Calculated properties

Formula	Symmetry	System	observed	Method	Result
Bi3 Sb1 Te6	R3m, No. 160	-	-	r²SCAN with independent particles and HSE06's gap	spread of the onset of absorption between polarisations 0.03 eV; electronic permittivity by independent particles 22.39; limiting solar efficiency of a film 500 nm thick 27.5 %; absorption coefficient at 589 nm 67.11 per μm
ordered In$_{0.5}$Ga$_{0.5}$N	Pmc2$_1$, No. 26	-	-	r2SCAN	shear modulus 78 GPa; Young's modulus 202 GPa
Ru1 Sn1	P2$_1$3, No. 198	-	-	Boltzmann equation in r²SCAN	share of the lattice thermal conductivity that is tunnelling between modes at 300 K by the Boltzmann equation in r2SCAN 2.58 %; ratio of the best direction's lattice thermal conductivity to the worst's at 300 K by the Boltzmann equation in r2SCAN 1.00; lattice thermal conductivity in its worst direction at 300 K by the Boltzmann equation in r2SCAN 5.02 W/(m K); mean width of the phonons, as a share of their frequency, at 300 K by the Boltzmann equation in r2SCAN 1.00 %; mean lattice thermal conductivity in r2SCAN at 300 K 5.02 W/(m K)
bunsenite (nickel oxide)	-	-	-	r²SCAN with the gap of HSE06, with independent particles	film's extinction coefficient k at 365 nm 0.00; film's refractive index n at 365 nm 2.52
ScGeTe4	P-1	-	-	HSE06	theoretical band gap 0.40 eV
Ni1 Si1 Zr1	Pnma, No. 62	-	-	r2SCAN	net moment 0.00 μB per atom
chalcopyrite cadmium tin phosphide	-	-	density = 4.85 g/cm³ (chalcopyrite, 298 K, X-ray)	r2SCAN	density 4.77 g/cm³; energy above competing phases -26 meV/atom; cohesive energy 2.95 eV/atom
C1 Hf2 N4	P$\bar{3}$m1, No. 164	temperature: 300	-	HSE06	lattice thermal conductivity along c at 300 K by the Boltzmann equation in HSE06 3.31 W/(m K)
rock-salt strontium polonide	-	-	-	Boltzmann equation in the hybrid HSE06	share of the lattice thermal conductivity that is tunnelling between modes at 300 K by the Boltzmann equation in HSE06 0.67 %; ratio of the best direction's lattice thermal conductivity to the worst's at 300 K by the Boltzmann equation in HSE06 1.00; lattice thermal conductivity in its worst direction at 300 K by the Boltzmann equation in HSE06 5.59 W/(m K); mean width of the phonons, as a share of their frequency, at 300 K by the Boltzmann equation in HSE06 1.40 %; mean lattice thermal conductivity in HSE06 at 300 K 5.6 W/(m K)
ordered ZnSe$_{0.75}$S$_{0.25}$	R3m, No. 160	-	-	HSE06	theoretical least direct gap 2.48 eV; theoretical band gap with spin-orbit coupling 2.34 eV
antimony telluride (Sb$_2$Te$_3$)	C2/m, No. 12	-	-	r²SCAN+D4	net moment 0.00 μB per atom
ordered InSb$_{0.5}$P$_{0.5}$	I$\bar{4}$2d, No. 122	-	-	r²SCAN+rVV10	density 5.34 g/cm³; energy above competing phases 24 meV/atom; cohesive energy 3.15 eV/atom